Calculated properties

r2SCAN predicts that amorphous AsSbSe (atomic ratio As:Sb:Se = 23:23:54) (remark: a learned potential made the glass) has a static dielectric constant of 17.2.
r2SCAN+rVV10 gives amorphous Al–Mg–O (32.6 at.% Al, 9.2 at.% Mg and 58.2 at.% O) (remark: a learned potential made the glass) a mass density (ρ) of 3.069 g/cm3, a Young modulus of 145 GPa, a mean cation coordination number of 4.53, an average bond length of 1.853 Å and an energy of formation from the elements of -3.18 eV atom⁻¹.
r2SCAN predicts that amorphous La–Al–Si–O (23.2 at.% La, 12.6 at.% Al, 3.5 at.% Si and 60.7 at.% O) (remark: a learned potential made the glass) has a form. energy of -3.451 eV atom⁻¹.
r2SCAN gives amorphous La–Ti–Zr–O (18.6 at.% La, 9.8 at.% Ti, 8 at.% Zr and 63.6 at.% O) (remark: a learned potential made the glass) a static dielectric constant of 26.1.
r2SCAN with HSE06's shift predicts that amorphous La–Al–Si–O–N (34.2 at.% La, 3.6 at.% Al, 2.4 at.% Si, 56.2 at.% O and 3.6 at.% N) (remark: a learned potential made the glass) has a calculated Tauc gap of 4.09 eV and a refractive index n at λ = 633 nm of 2.081.
r2SCAN with HSE06's shift gives amorphous GeSbSe (atomic ratio Ge:Sb:Se = 24:42:34) (remark: a learned potential made the glass; this method failed a lab check: Tauc gap, between like materials) a calculated Tauc gap of 0.507 eV.
r2SCAN predicts that amorphous Si–Zn–O (29.1 at.% Si, 6.4 at.% Zn and 64.5 at.% O) (remark: a learned potential made the glass) has a static dielectric constant of 5.10.
r2SCAN predicts that amorphous Co72Fe18B10 (remark: a learned potential made the glass) has a mass density (ρ) of 8.388 g/cm3, an average coordination number of 12.4, an average bond length of 2.471 Å and an energy of formation from the elements of 0.0561 eV atom⁻¹.